Formula & System & Method & Remark & Result \\
\hline
non-crystalline Ga-Zn oxide of metal composition Ga:Zn = 1:1 & O atom (bonded to 1 Ga and 3 Zn; 3.93 Å from the defect) at interstitial H (charge -1; as a hydroxyl; nearest metals Ga at 2.2 Å, Ga at 2.4 Å, Zn at 2.4 Å, Zn at 2.6 Å and Zn at 2.7 Å) & LAK on r2SCAN geometries & such values missed their lab check; a learned potential made the glass; metals trap two of the electrons, and in HSE06 such forms are almost never as stable as charge +1; includes a lasting rearrangement of the glass & quadrupole coupling C_Q of ¹⁷O -1.97 MHz \\
low-density a-InGaZnO4 (ρ = 5.24 g/cm³) & O atom (bonded to 1 In and 2 Ga; 2.70 Å from the defect) at interstitial H (charge +1; as a hydroxyl; nearest metals Ga at 2.5 Å, Zn at 2.7 Å, In at 2.9 Å, Ga at 3.0 Å and In at 3.0 Å) & LAK on r2SCAN geometries & such values missed their lab check; a learned potential made the glass & quadrupole coupling C_Q of ¹⁷O 5.29 MHz \\
amorphous In-Ga-Zn oxide (In:Ga:Zn = 5:1:3) & O atom (bonded to 3 In and 1 Zn at 1.95 to 2.29 Å), defect-free, quenched sample 4 & r2SCAN with semicore states & such values missed their lab check; a learned potential made the glass & quadrupole coupling C_Q of ¹⁷O 1.32 MHz \\
non-crystalline Ga-Zn oxide of metal composition Ga:Zn = 5:1 & O atom (bonded to 3 Ga; 3.52 Å from the defect) at interstitial H (charge +1; as a hydroxyl; nearest metals Ga at 2.5 Å, Ga at 2.5 Å, Zn at 2.5 Å, Zn at 2.5 Å and Ga at 2.6 Å) & HSE06 on r2SCAN geometries & such values missed their lab check; a learned potential made the glass; includes a lasting rearrangement of the glass & quadrupole coupling C_Q of ¹⁷O 5.68 MHz \\
a-InGaZnO (In:Ga:Zn = 4:2:3) & O atom (bonded to 2 In and 1 Zn; 3.19 Å from the defect) at an O vacancy holding one H (charge -1; as H on metal; the missing O was bonded to 1 In, 1 Ga and 2 Zn; nearest metals Ga at 1.7 Å, Zn at 2.1 Å, In at 2.5 Å, Zn at 2.9 Å and Zn at 3.5 Å) & r²SCAN & such values missed their lab check; a learned potential made the glass; it may ionize in a larger cell; metals trap two of the electrons, and in HSE06 such forms are almost never as stable as charge +1 & quadrupole coupling C_Q of ¹⁷O 4.42 MHz; field-gradient asymmetry η 0.76 \\
amorphous In-Ga-Zn oxide (In:Ga:Zn = 5:1:6) & O atom (bonded to 2 In and 2 Zn; to 2 In and 1 Zn without the defect; 3.09 Å from the defect) at an O vacancy (charge 0; the missing O was bonded to 2 In, 1 Ga and 1 Zn; nearest metals Ga at 1.6 Å, In at 1.8 Å, Zn at 2.3 Å, In at 2.7 Å and In at 3.5 Å) & r²SCAN & such values missed their lab check; a learned potential made the glass & quadrupole coupling C_Q of ¹⁷O -4.09 MHz; field-gradient asymmetry η 0.70 \\
amorphous In-Ga-Zn oxide (In:Ga:Zn = 1:1:4) & O atom (bonded to 1 Ga and 2 Zn at 1.79 to 1.96 Å), defect-free, quenched sample 3 & HSE06 on r2SCAN geometries & such values missed their lab check; a learned potential made the glass & quadrupole coupling C_Q of ¹⁷O 4.52 MHz \\
amorphous In2O3 & O atom (bonded to 4 In at 2.09 to 2.24 Å), defect-free, quenched sample 1 & r2SCAN with semicore states & such values missed their lab check; a learned potential made the glass & quadrupole coupling C_Q of ¹⁷O 2.94 MHz \\
non-crystalline Ga-Zn oxide of metal composition Ga:Zn = 1:2 & O atom (bonded to 3 Ga; 3.18 Å from the defect) at an O vacancy holding one H (charge +1; as H on metal; the missing O was bonded to 2 Ga and 1 Zn; nearest metals Ga at 1.7 Å, Zn at 2.9 Å, Ga at 3.0 Å, Zn at 3.4 Å and Zn at 3.4 Å) & HSE06 on r2SCAN geometries & such values missed their lab check; a learned potential made the glass & quadrupole coupling C_Q of ¹⁷O 4.60 MHz \\
a-InGaZnO (In:Ga:Zn = 1:3:6) & O atom (bonded to 1 Ga and 3 Zn at 1.91 to 2.07 Å), quenched, defect-free, sample ID 2 & r2SCAN with semicore states & such values missed their lab check; a learned potential made the glass & quadrupole coupling C_Q of ¹⁷O -2.60 MHz \\
non-crystalline In-Ga oxide of metal composition In:Ga = 2:1 & O atom (bonded to 2 In and 2 Ga; 3.68 Å from the defect) at an O vacancy holding two H (charge +2; as one H on metal and a hydroxyl; the missing O was bonded to 3 In and 1 Ga; nearest metals In at 2.1 Å, Ga at 2.1 Å, In at 2.4 Å, In at 2.6 Å and In at 3.3 Å) & LAK on r2SCAN geometries & such values missed their lab check; a learned potential made the glass & quadrupole coupling C_Q of ¹⁷O 3.18 MHz \\
amorphous In-Ga-Zn oxide (In:Ga:Zn = 2:1:1) & O atom (bonded to 2 In and 2 Zn; 3.03 Å from the defect) at an O vacancy (charge 0; the missing O was bonded to 2 In and 1 Ga; nearest metals Ga at 1.6 Å, In at 1.9 Å, In at 2.6 Å, Zn at 2.7 Å and Zn at 2.9 Å) & r²SCAN & such values missed their lab check; a learned potential made the glass & quadrupole coupling C_Q of ¹⁷O 1.86 MHz; field-gradient asymmetry η 0.26 \\
amorphous In-Ga-Zn oxide (In:Ga:Zn = 1:1:2) & O atom (bonded to 1 Ga and 3 Zn; 2.74 Å from the defect) at an O vacancy holding one H (charge +1; as H on metal; the missing O was bonded to 1 In and 2 Zn; nearest metals Zn at 1.8 Å, In at 2.0 Å, Zn at 2.8 Å, Zn at 2.9 Å and Zn at 3.0 Å) & HSE06 on r2SCAN geometries & such values missed their lab check; a learned potential made the glass & quadrupole coupling C_Q of ¹⁷O 2.98 MHz \\
amorphous In-Zn oxide (In:Zn = 1:2) & O atom (bonded to 3 In and 1 Zn; 2.84 Å from the defect) at interstitial H (charge -1; as H on metal; nearest metals In at 1.9 Å, In at 1.9 Å, In at 3.1 Å, Zn at 3.1 Å and Zn at 3.2 Å) & r²SCAN & such values missed their lab check; a learned potential made the glass; usually not the lowest form at this charge & quadrupole coupling C_Q of ¹⁷O -2.70 MHz; field-gradient asymmetry η 0.19 \\
amorphous Ga2O3 & O atom (bonded to 3 Ga; 3.96 Å from the defect) (the higher in coupling of 2 such) at an O vacancy (charge +2; the missing O was bonded to 3 Ga; nearest metals Ga at 1.7 Å, Ga at 2.0 Å, Ga at 2.0 Å, Ga at 3.0 Å and Ga at 3.5 Å) & r²SCAN & such values missed their lab check; a learned potential made the glass; includes a lasting rearrangement of the glass & quadrupole coupling C_Q of ¹⁷O 7.42 MHz; field-gradient asymmetry η 0.31 \\
amorphous In-Ga-Zn oxide (In:Ga:Zn = 1:3:2) & O atom (bonded to 1 In and 2 Ga at 1.84 to 2.21 Å), defect-free, quenched sample 7 & r2SCAN with semicore states & such values missed their lab check; a learned potential made the glass & quadrupole coupling C_Q of ¹⁷O 4.81 MHz \\
a-InGaZnO (In:Ga:Zn = 2:1:2) & O atom (bonded to 3 In and 1 Zn; 3.09 Å from the defect) at an O vacancy holding one H (charge +1; as H on metal; the missing O was bonded to 3 In and 1 Ga; nearest metals Ga at 1.9 Å, In at 2.2 Å, In at 2.4 Å, In at 2.5 Å and Ga at 3.4 Å) & r²SCAN & such values missed their lab check; a learned potential made the glass & quadrupole coupling C_Q of ¹⁷O 3.29 MHz; field-gradient asymmetry η 0.15 \\
a-InGaZnO (In:Ga:Zn = 1:2:1) & O atom (bonded to 1 In, 1 Ga and 2 Zn; 3.95 Å from the defect) at an O vacancy holding one H (charge -1; as H on metal; the missing O was bonded to 1 In, 1 Ga and 1 Zn; nearest metals Ga at 1.7 Å, In at 2.1 Å, Zn at 2.5 Å, Ga at 2.9 Å and Ga at 3.1 Å) & LAK on r2SCAN geometries & such values missed their lab check; a learned potential made the glass; it may ionize in a larger cell; metals trap two of the electrons, and in HSE06 such forms are almost never as stable as charge +1 & quadrupole coupling C_Q of ¹⁷O -1.88 MHz \\
a-InGaZnO (In:Ga:Zn = 3:1:2) & O atom (bonded to 2 In, 1 Ga and 1 Zn; to 1 In, 1 Ga and 1 Zn without the defect; 2.64 Å from the defect) at interstitial H (charge -1; as H on metal; nearest metals Ga at 1.6 Å, In at 2.2 Å, Zn at 3.2 Å, Zn at 3.3 Å and Zn at 3.3 Å) & HSE06 on r2SCAN geometries & such values missed their lab check; a learned potential made the glass; usually not the lowest form at this charge & quadrupole coupling C_Q of ¹⁷O 1.53 MHz \\
non-crystalline In-Zn oxide of metal composition In:Zn = 2:1 & O atom (bonded to 2 In and 2 Zn at 1.94 to 2.33 Å), quenched, defect-free, sample ID 1 & r²SCAN & such values missed their lab check; a learned potential made the glass & quadrupole coupling C_Q of ¹⁷O 2.51 MHz; field-gradient asymmetry η 0.89 \\
amorphous In-Ga-Zn oxide (In:Ga:Zn = 10:1:1) & O atom (bonded to 3 In; 3.77 Å from the defect) at interstitial H (charge +1; as a hydroxyl; nearest metals Zn at 2.2 Å, In at 2.5 Å, In at 2.6 Å, In at 2.7 Å and In at 2.9 Å) & LAK on r2SCAN geometries & such values missed their lab check; a learned potential made the glass & quadrupole coupling C_Q of ¹⁷O 2.14 MHz \\
non-crystalline In-Ga oxide of metal composition In:Ga = 1:1 & O atom (bonded to 1 In and 3 Ga; 3.99 Å from the defect) at interstitial H (charge +1; as a hydroxyl; nearest metals Ga at 2.4 Å, In at 2.7 Å, Ga at 2.8 Å, In at 2.9 Å and In at 3.1 Å) & HSE06 on r2SCAN geometries & such values missed their lab check; a learned potential made the glass; includes a lasting rearrangement of the glass & quadrupole coupling C_Q of ¹⁷O -3.45 MHz \\
amorphous In-Zn oxide (In:Zn = 1:1) & O atom (bonded to 1 In and 2 Zn; 3.06 Å from the defect) at an O vacancy holding one H (charge -1; as H on metal; the missing O was bonded to 1 In and 3 Zn; nearest metals Zn at 1.8 Å, Zn at 2.1 Å, In at 2.2 Å, Zn at 2.4 Å and Zn at 3.3 Å) & HSE06 on r2SCAN geometries & such values missed their lab check; a learned potential made the glass; it may ionize in a larger cell; metals trap two of the electrons, and in HSE06 such forms are almost never as stable as charge +1 & quadrupole coupling C_Q of ¹⁷O 4.99 MHz \\
a-InGaZnO (In:Ga:Zn = 2:2:1) & O atom (bonded to 1 In, 2 Ga and 1 Zn at 1.86 to 2.18 Å), quenched, defect-free, sample ID 1 & r²SCAN & such values missed their lab check; a learned potential made the glass & quadrupole coupling C_Q of ¹⁷O -3.32 MHz; field-gradient asymmetry η 0.83 \\